When a sheet of CaZnAsCl (R-3m) (1 layer) is calculated with HSE06+D3, the avg. NN distance r_NN is 2.630 angstrom, the thickness between the outermost atoms is 9.807 angstrom and the unit-cell edge length a is 4.126 angstrom. We ran PBEsol on Zr₄CoNi₃ (Pmm2) and found that its DOS within ~0.4 eV of E_F is 0.791 states/eV per atom.